Calculated properties

fluorine-terminated rutile GeO2(110) slab (5.6 on-top and 5.6 bridge-site F per nm²) that has adsorbed 1.9 HF per nm², in-plane supercell area: 1.07 nm2
functional: r2SCAN+rVV10
remark: from a provisional projection; sensitive to the slab's thickness
mean F-H ICOHP for added F bonded to 1 H: -9.32 eV
mean BO(F–H) by ICOBI, added F bonded to 1 H: 0.67

rhombohedral AlLaO3 (No. 167), nitrogen on the oxygen site complexed with a vacant oxygen site, charge state -1
functional: r²SCAN
remark: such values missed their lab check
initial-state shift in O 1s core-electron binding energy (ΔCEBE) from its perfect-crystal value, for a single atom 4.0 Å from the defect center: 0.02 eV